First-principles data

Lu4Ni13C4 (Cmmm) by DFT (r2SCAN) -> mean atoms-in-molecules (AIM) basin volume for Lu 13.7 Å3, mean atoms-in-molecules (AIM) basin volume for Ni 12.9 Å3, mean atoms-in-molecules (AIM) basin volume for C 9.2 Å3
Y6Ag3Al (P21/m) by DFT (r2SCAN) -> mean atoms-in-molecules (AIM) basin volume for Y 19.7 Å3, mean atoms-in-molecules (AIM) basin volume for Ag 34.7 Å3, mean atoms-in-molecules (AIM) basin volume for Al 38.1 Å3
Ba6RhAu2 (No. 58) by DFT (r2SCAN) -> mean atoms-in-molecules (AIM) basin volume for Ba 45.3 Å3, mean atoms-in-molecules (AIM) basin volume for Rh 44.3 Å3, mean atoms-in-molecules (AIM) basin volume for Au 52.6 Å3
HfMnAl (No. 74) by DFT (r2SCAN) -> mean atoms-in-molecules (AIM) basin volume for Hf 16.8 Å3, mean atoms-in-molecules (AIM) basin volume for Mn 18.0 Å3, mean atoms-in-molecules (AIM) basin volume for Al 15.2 Å3
Fr2LiPuBr6 (No. 225) by r2SCAN+U -> mean atoms-in-molecules (AIM) basin volume for Fr 44.6 Å3, mean atoms-in-molecules (AIM) basin volume for Li 4.1 Å3, mean atoms-in-molecules (AIM) basin volume for Pu 21.1 Å3, mean atoms-in-molecules (AIM) basin volume for Br 40.7 Å3
Sc2HfPt3Ge3 (No. 38) by DFT (r2SCAN) -> mean atoms-in-molecules (AIM) basin volume for Sc 10.7 Å3, mean atoms-in-molecules (AIM) basin volume for Hf 14.1 Å3, mean atoms-in-molecules (AIM) basin volume for Pt 21.9 Å3, mean atoms-in-molecules (AIM) basin volume for Ge 17.1 Å3
Ca5As8 (No. 12) by r2SCAN+rVV10 -> mean atoms-in-molecules (AIM) basin volume for Ca 14.4 Å3, mean atoms-in-molecules (AIM) basin volume for As 31.8 Å3
Tl3MoF6 (No. 166) by r2SCAN+U -> mean atoms-in-molecules (AIM) basin volume for Tl 27.8 Å3, mean atoms-in-molecules (AIM) basin volume for Mo 12.8 Å3, mean atoms-in-molecules (AIM) basin volume for F 15.2 Å3
FeInUS3 (No. 63) by DFT (r2SCAN) -> mean atoms-in-molecules (AIM) basin volume for Fe 12.4 Å3, mean atoms-in-molecules (AIM) basin volume for In 29.2 Å3, mean atoms-in-molecules (AIM) basin volume for U 19.5 Å3, mean atoms-in-molecules (AIM) basin volume for S 27.6 Å3
K2MgSiO4 (No. 29) by DFT (r2SCAN) -> mean atoms-in-molecules (AIM) basin volume for K 18.7 Å3, mean atoms-in-molecules (AIM) basin volume for Mg 5.0 Å3, mean atoms-in-molecules (AIM) basin volume for Si 2.8 Å3, mean atoms-in-molecules (AIM) basin volume for O 17.8 Å3
NaYZrS4 (P2/m) by DFT (r2SCAN) -> mean atoms-in-molecules (AIM) basin volume for Na 9.8 Å3, mean atoms-in-molecules (AIM) basin volume for Y 13.9 Å3, mean atoms-in-molecules (AIM) basin volume for Zr 12.6 Å3, mean atoms-in-molecules (AIM) basin volume for S 32.9 Å3
LaNiIrO6 (No. 149) by r2SCAN+U -> mean atoms-in-molecules (AIM) basin volume for La 19.1 Å3, mean atoms-in-molecules (AIM) basin volume for Ni 7.5 Å3, mean atoms-in-molecules (AIM) basin volume for Ir 10.6 Å3, mean atoms-in-molecules (AIM) basin volume for O 13.3 Å3
V5Mn4Co (No. 123) by DFT (r2SCAN) -> mean atoms-in-molecules (AIM) basin volume for V 11.1 Å3, mean atoms-in-molecules (AIM) basin volume for Mn 14.7 Å3, mean atoms-in-molecules (AIM) basin volume for Co 14.5 Å3
SrAgAu (No. 62) by DFT (r2SCAN) -> mean atoms-in-molecules (AIM) basin volume for Sr 19.5 Å3, mean atoms-in-molecules (AIM) basin volume for Ag 24.6 Å3, mean atoms-in-molecules (AIM) basin volume for Au 30.5 Å3
Mg2CuAg (No. 225) by DFT (r2SCAN) -> mean atoms-in-molecules (AIM) basin volume for Mg 6.1 Å3, mean atoms-in-molecules (AIM) basin volume for Cu 24.7 Å3, mean atoms-in-molecules (AIM) basin volume for Ag 29.8 Å3
Ba7Sn3N2 (No. 65) by DFT (r2SCAN) -> mean atoms-in-molecules (AIM) basin volume for Ba 29.8 Å3, mean atoms-in-molecules (AIM) basin volume for Sn 53.3 Å3, mean atoms-in-molecules (AIM) basin volume for N 19.7 Å3
Ca2TeO5 (No. 15) by DFT (r2SCAN) -> mean atoms-in-molecules (AIM) basin volume for Ca 12.3 Å3, mean atoms-in-molecules (AIM) basin volume for Te 8.6 Å3, mean atoms-in-molecules (AIM) basin volume for O 13.8 Å3
Ba8Si6Bi (Pbcn) by DFT (r2SCAN) -> mean atoms-in-molecules (AIM) basin volume for Ba 32.2 Å3, mean atoms-in-molecules (AIM) basin volume for Si 33.8 Å3, mean atoms-in-molecules (AIM) basin volume for Bi 64.3 Å3
Na10SrSn12 (I-43m) by DFT (r2SCAN) -> mean atoms-in-molecules (AIM) basin volume for Na 11.8 Å3, mean atoms-in-molecules (AIM) basin volume for Sr 19.6 Å3, mean atoms-in-molecules (AIM) basin volume for Sn 48.0 Å3
W3Al2Si4 (No. 5) by DFT (r2SCAN) -> mean atoms-in-molecules (AIM) basin volume for W 18.6 Å3, mean atoms-in-molecules (AIM) basin volume for Al 5.4 Å3, mean atoms-in-molecules (AIM) basin volume for Si 14.6 Å3
2H-SrNiO3 by r2SCAN+U -> mean atoms-in-molecules (AIM) basin volume for Sr 16.3 Å3, mean atoms-in-molecules (AIM) basin volume for Ni 6.4 Å3, mean atoms-in-molecules (AIM) basin volume for O 12.2 Å3
SrZnSi (No. 194) by DFT (r2SCAN) -> mean atoms-in-molecules (AIM) basin volume for Sr 20.0 Å3, mean atoms-in-molecules (AIM) basin volume for Zn 21.4 Å3, mean atoms-in-molecules (AIM) basin volume for Si 30.4 Å3
CaHfTiIr2 (No. 119) by DFT (r2SCAN) -> mean atoms-in-molecules (AIM) basin volume for Ca 14.0 Å3, mean atoms-in-molecules (AIM) basin volume for Hf 15.2 Å3, mean atoms-in-molecules (AIM) basin volume for Ti 11.4 Å3, mean atoms-in-molecules (AIM) basin volume for Ir 31.4 Å3
Ti5GeSb3 (No. 193) by DFT (r2SCAN) -> mean atoms-in-molecules (AIM) basin volume for Ti 11.7 Å3, mean atoms-in-molecules (AIM) basin volume for Ge 19.9 Å3, mean atoms-in-molecules (AIM) basin volume for Sb 27.6 Å3